Calculated properties

Compound; Space group; Functional; Calculated widest band gap in the vicinity of the Fermi level [eV]; Calculated energy gap between occupied and unoccupied states [eV]
CaS4Sb2; P1; HSE06; 1.831; 1.831